DFT results

crystal & space group & case & functional & remark & integrated spin magnetization in the atom's Voronoi volume [electrons] \\
\hline
4H-SiC & - & nearest-neighbor Al$_{Si}$–Al$_{Si}$ pair, 4H polytype, charge 0, spin 1, on the quasi-cubic site of Si and the quasi-cubic site of Si, about Cs symmetry, nucleus: C with 3 Si at 1.86 Å and 1 Al at 1.97 Å, 3.26 Å from the atom with the most spin, mean of 2 alike & r2SCAN on HSE06 geometries & the ground state is unsure; probably depends on the cell's size & 0.074 \\
monoclinic HfO$_{2}$ & P2$_{1}$/c, #14 & nearest-neighbor S$_{O}$–Ti$_{Hf}$ pair, charge -1, spin 1/2, on the O site with 3 Hf at a mean 2.08 Å, about C1 symmetry, nucleus: Ti with 5 O at 1.91 to 2.20 Å and 1 S at 2.31 Å, part of the defect and with the most spin & PBEsol on HSE06 geometries & - & 0.806 \\